Simulation summary

ZrNb2Si2C5 in P3m1, P3m1 atomic arrangement with 30% mixed pairs by revTPSS (remark: doubtful: it includes the strain energy of another functional's geometry) -> energy relative to the P3m1 ordering with 20% unlike pairs 21.84 meV/atom
Mg2CdZnS4 in P3m1, P3m1 atomic arrangement with 40% mixed pairs by r2SCANh (remark: doubtful: it includes the strain energy of another functional's geometry) -> energy relative to the P3m1 ordering with 20% unlike pairs 0.448 meV/atom